Calculated properties

Within r²SCAN, Ce2CoGe in Pmmn (remark: the magnetic order is undecided) is found to have a total magnetic moment per atom of 0.31 Bohr magnetons per atom.
Within PBE, tetragonal LaZrSb in P4/nmm, tetragonal is found to have a total magnetic moment per atom of 0.11 Bohr magnetons per atom.
FeAsP3 in C2/c was studied in r2SCAN+rVV10, where its total magnetic moment per atom equals 0.00 Bohr magnetons per atom.
Within r²SCAN, Ir3Zn in P-6m2 is found to have a total magnetic moment per atom of 0.00 Bohr magnetons per atom.
Sr2IrAu in Fm-3m was studied in PBE, where its total magnetic moment per atom equals 0.00 Bohr magnetons per atom.
hexagonal tungsten dinitride in P-6m2, hexagonal was studied in r²SCAN, where its total magnetic moment per atom equals 0.00 Bohr magnetons per atom.
Within r²SCAN, Cu6Hg2Zn3S9 in I-4m2 is found to have a total magnetic moment per atom of 0.00 Bohr magnetons per atom.
rhombohedral scandium aluminate in R3m, rhombohedral was studied in r²SCAN, where its total magnetic moment per atom equals 0.00 Bohr magnetons per atom.